Simulation summary

amorphous In-Ga-Zn oxide (In:Ga:Zn = 3:1:2), O atom (bonded to 3 In and 1 Zn; to 2 In and 1 Zn without the defect; 2.50 Å from the defect) at interstitial H (charge -1; as H on metal; nearest metals In at 1.9 Å, In at 2.0 Å, Zn at 2.3 Å, Zn at 2.8 Å and In at 3.2 Å) | HSE06 on r²SCAN geometries (remark: such values missed their lab check; a learned potential made the glass; usually not the lowest form at this charge) | nuclear quadrupole coupling constant C_Q of ¹⁷O: 3.38 MHz
La substituting for Ti in a stack of a-HfO₂ and a-SiO₂ between TiN(001) electrodes, with 1.7 extra O per nm², 0.6 Å from the electrode's outer plane at interface 1 (with the amorphous HfO₂), at a site bonded to 5 N + 1 O, 8.6×10¹³ per cm² | DFT-r2SCAN (remark: one site in one model; only its sign was checked against measurements) | ΔΦ_e, positive for increasing effective work function: -0.08 eV